Calculated properties

Compound & Symmetry & System & Theory & Energy relative to the unstrained cell [meV/atom] & Mean in-plane stress, positive in tension [GPa] \\
\hline
W-Al compound W₂Al & P4₂/mnm & -0.5% biaxial strain in the (110) plane & PET-OMat-S (machine-learned potential) & 1.233 & -2.512 \\
InGaCl2Br2 & C2/m & +2% biaxial strain in the (100) plane & DFT-LDA & 3.640 & 1.143 \\